Calculated properties

Calculations on the recoil ejection of MoCl from the surface of ML MoS₂:Cl (Cl in place of S, 2.9 per nm²) (MoCl with its bridging ligands kicked collectively along the outward normal, 4 Mo–S + 1 Mo–Cl + 2 Cl–Mo bonds to the surface, Mo depth 1.90 Å below the top atom, cell area 1.40 nm², 0 K) with r2SCAN yield a pre-recoil average Bader net charge of the chlorine atoms bonded to it of -0.52 e, a pre-recoil average Bader net charge of the molybdenum atoms bonded to it of 1.10 e and a pre-recoil average Bader net charge of the sulfur atoms bonded to it of -0.57 e.